Calculated properties

Within HSE06, Sn₂Sb₂Se₅ (Pnma) is found to have a magnetic moment of 0.00 μB per atom.
CuSn2Sb3 (P3m1) was studied in r²SCAN+rVV10, where its magnetic moment equals 0.00 μB per atom.
CaIn₂Bi (P4/nmm) was studied in r²SCAN+rVV10, where its magnetic moment equals 0.00 μB per atom.
Dy₄SnTe₃ (I4/mmm) was studied in r²SCAN+rVV10 (remark: 4f moments left out), where its magnetic moment equals 0.00 μB per atom.
Within vdW-DF3-opt2, ZrSnTe4 (Cmc21) is found to have a magnetic moment of 0.00 μB per atom.
La₂Te (Pnma) was studied in PBEsol, where its magnetic moment equals 0.00 μB per atom.
Within r2SCAN, La₂NiPtO₆ (P2₁/c) is found to have a magnetic moment of 0.00 μB per atom.
Within r2SCAN, DyPt8P2 (C2/m) (remark: 4f moments left out) is found to have a magnetic moment of 0.00 μB per atom.
Ge(TeO₃)₂ (P2₁/c) was studied in r²SCANh, where its magnetic moment equals 0.00 μB per atom.
RaSrTi₂O₆ (I4mm) was studied in r2SCAN, where its magnetic moment equals 0.00 μB per atom.
Sc₂SnO₅ (Cmc2₁) was studied in r2SCAN, where its magnetic moment equals 0.00 μB per atom.
Within r²SCAN+rVV10, Mg₂Ge₃O₈ (C2/m) is found to have a magnetic moment of 0.00 μB per atom.